r2SCAN run on Pd2Ca3P4 (No. 12) finished: plasma frequency = 3.47 eV, vF,rms = 5.12 ×10⁵ m/s, ρ·λ = 24.4 ×10⁻¹⁶ Ω m², lowest plasma frequency ωp = 1.81 eV, maximum plasma frequency = 4.79 eV, product of bulk resistivity and mean free path (ρ0λ) along the optimal axis = 15.5 ×10⁻¹⁶ Ω m²
r2SCAN run on RuTiY2Si2 (No. 115) finished: mean Y Bader volume = 17.2 Å3, mean Ti Bader volume = 10.4 Å3, mean Ru Bader volume = 21.2 Å3, mean Si Bader volume = 25.1 Å3
r2SCAN+rVV10 run on (O2)BiF6 (P-1) finished: electron DOS mass mde = 21 m0, conduction-band effective DOS at 300 K = 2.4e+21 per cm³, E(next same-spin CB) − E(lowest CB) = 0.62 eV, hole density-of-states effective mass = 23 m0, NV (300 K) = 2.7e+21 per cm³, VB1–VB2 splitting in the spin channel of the VBM = 0.38 eV
r2SCAN shifted to the HSE06 gap run on WNb2Ba4O12 (No. 160) finished: photon energy hν at the 1 per micron onset of direct absorption = 4.41 eV, calculated optical absorption onset relative to Eg = 0.24 eV, photon energy hν at the 10 per micron onset of direct absorption = 4.73 eV, direct absorption coefficient at 589 nm = 0.00 per μm, ideal solar cell efficiency for a 0.5 μm thick absorber with direct absorption only = 0.0 %
r2SCAN run on AgOF (P-1) finished: me* = 2.70 m0
r2SCAN run on Pd6WV (No. 187) (remark: metallic, and in good metals electrons carry most of the heat) finished: Pugh ratio (K/G) = 2.59, longitudinal wave velocity = 5.08 km/s, transverse speed of sound = 2.57 km/s, Debye-averaged speed of sound = 2.88 km/s, Debye temperature = 349 K, minimum lattice thermal conductivity κ_min = 0.95 W/(m K)
r2SCAN run on Ru2In2Ga (P4/mbm) finished: mean Bader charge on ruthenium atoms = -0.65 e, mean Bader charge on indium atoms = 0.51 e, mean Bader charge on gallium atoms = 0.27 e
r2SCAN+U shifted to the HSE06 gap run on FeScIn2O6 (R3) finished: real part of the refractive index at 589 nm with the electric field perpendicular to c = 2.14, RI at 589 nm (along c) = 2.08